Calculations on InCl3 on α-cristobalite SiO2(101) with 4.9 single silanols per nm² (intact molecule, surface coverage 0.61 nm^-2) with r²SCAN+rVV10 (remark: this method missed its lab check; counts from the monomer, though the vapour can be largely dimers) yield an adsorption energy (negative if bound) of -1.33 eV.